Simulation summary

When an O atom (of a hydroxyl; neighbours Ga at 1.88 Å (which has 4 O), Zn at 2.03 Å (4 O); H at 0.985 Å; 0.99 Å from the defect) at interstitial H (charge -1; as a hydroxyl; nearest metals Zn at 2.2 Å, Zn at 2.4 Å, Ga at 2.4 Å, Zn at 2.7 Å and Zn at 2.8 Å) in a-In–Ga–Zn–O with cation ratio In:Ga:Zn = 1:3:6 is calculated with LAK ΔSCF on r²SCAN geometries (remark: a learned potential made the glass; metals trap two of the electrons, and in HSE06 such forms are almost never as stable as charge +1; includes a lasting rearrangement of the glass; without the cell's charged background, about 0.2 eV higher per unit of positive charge), the O 1s BE shift vs. mean O BE of the defect-free film is 1.83 eV.

When a substitutional indium atom neighboring a substitutional phosphorus atom in diamond-cubic Ge (at the measured lattice, charge 0, C3v symmetry, local vibrational mode: the highest of 2, 2-fold degenerate) is calculated with RPBE, the harmonic mode frequency ω (64-site supercell, Brillouin zone sampled at one point) is 350 cm-1.

We ran RPBE on an ordered alloy formed by replacing 1 out of every 8 As atoms with P in GaAs [F-43m] (F-43m Ga8As7P cell, zero net charge, (111)[11-2] shear deformation with all other strains free to relax) and found that its true stress in shear at 1.4% strain is 0.47 GPa, its true stress in shear at 3.5% strain is 1.12 GPa, its true stress in shear at 7% strain is 2.12 GPa, its true stress in shear at 10.5% strain is 2.98 GPa, its true stress in shear at 14% strain is 3.71 GPa and its true stress in shear at 17.5% strain is 4.31 GPa.

When an ordered monolayer of the alkene C12H7F17 (C-H* + R-CH=CH2 → C-CH2CH2R*, R = 1H,1H,2H,2H-perfluorodecyl) on diamond(111), with one H on each top C atom is calculated with BEEF-vdW on rev-vdW-DF2 geometries (remark: not checked against measurements; a small difference, which magnifies errors), the reaction energy per additional molecule as coverage goes from 2.61 to 3.04 nm⁻² (negative if favourable) is -1.0 eV and the reaction energy per additional molecule as coverage goes from 3.04 to 3.65 nm⁻² (negative if favourable) is -0.6 eV.